DFT results

CsBeBrCl$_{2}$ (Cc), uniaxially strained by +2.4% along [100] | hybrid DFT (HSE06) | calculated minimum direct band gap 6.407 eV
In$_{3}$GaTe$_{2}$Se$_{2}$ (R3m) | optB86b-vdW (remark: doubtful: the gap is so narrow that the bands may be crossed or inverted) | calculated minimum direct band gap 0.229 eV